{"compound": "V_O + Cl near the interface of a-SiO2 on a-InGaZnO4", "system": "3.3 Å into the amorphous InGaZnO4 from interface 1", "method": "r2SCAN", "remark": "one site in one model; shallow levels aren't counted; includes a wider rearrangement of the stack", "stable charge q between the valence and conduction band edges of a-InGaZnO4 [e]": 1}